Compound	Space group	System	Functional	Remark	Substitution energy E_sub [eV]
hexagonal YGaO₃	#185	S incorporated on the O sublattice (S(O)) (site 3 of 4), sublattice concentration 1/18	r²SCAN	-	3.54
Ba₂Ru₇O₁₈	#2	Au incorporated on the Ru sublattice (Au(Ru)) (site 4 of 4), sublattice concentration 1/7	MACE-MPA-0 (machine-learned potential)	-	3.25
Ba2GeAs2	P21/c	Si substituting for As (site 2 of 2), 1 in 16	PBEsol	-	1.89
A15 Mo₃Pt	#223	Al incorporated on the Pt sublattice (Al(Pt)), sublattice concentration 1/8	PET-MAD-S 1.6 (machine-learned potential)	-	-0.98
ordered Sn₀.₅Ge₀.₄₃₇₅Si₀.₀₆₂₅	#1	P incorporated on the Ge sublattice (P(Ge)) (site 6 of 7), sublattice concentration 1/14	HSE06	-	0.55
Zr5Sb3Se	P63/mcm	P substituting for Se, 1 in 4	r2SCAN+rVV10+SOC	doubtful: it includes the strain energy of another functional's geometry	-0.46
Cu₂GaAlTe₄	#82	Ge incorporated on the Al sublattice (Ge(Al)), sublattice concentration 1/4	r²SCAN	-	1.81
ZrSe₃	#11	Sn incorporated on the Se sublattice (Sn(Se)) (site 2 of 3), sublattice concentration 1/24	vdW-DF3-opt1	doubtful: it includes the strain energy of another functional's geometry	0.29
kesterite-type Cu₂ZnGeS₄	-	Ag incorporated on the Zn sublattice (Ag(Zn)), sublattice concentration 1/4	rev-vdW-DF2	doubtful: it includes the strain energy of another functional's geometry	1.55
VPO4F	C2/c	Ti substituting for V, 1 in 4	PBEsol	-	-2.68
PbSn₃Te₄	#65	In incorporated on the Sn sublattice (In(Sn)) (site 1 of 2), sublattice concentration 1/12	HSE06	doubtful: it includes the strain energy of another functional's geometry	0.10
GeS2	P42/nmc	I substituting for S, 1 in 16	rVV10	-	0.99
Rb₃NaW₂O₈	#164	Mo incorporated on the W sublattice (Mo(W)), sublattice concentration 1/6	PBEsol	doubtful: two programs disagree under PBEsol	0.54
Ca₂Ga₂O₅	#46	Se incorporated on the O sublattice (Se(O)) (6-fold site), sublattice concentration 1/20	PBEsol	-	4.87
Ti₆Al₇	#166	Ge incorporated on the Al sublattice (Ge(Al)) (6-fold site), sublattice concentration 1/28	LDA	doubtful: it includes the strain energy of another functional's geometry	0.18
TiVCl₆	#12	Cd incorporated on the vanadium sublattice (Cd(V)), sublattice concentration 1/4	HSE06+D3(BJ)	doubtful: it includes the strain energy of another functional's geometry	2.16